Calculated properties

When a ZrS2/SnSe2 van der Waals heterostructure is calculated with HSE06 with r²SCAN's spin-orbit shift, the theoretical lower sheet's gap is 1.452 eV and the theoretical upper sheet's gap is 1.981 eV.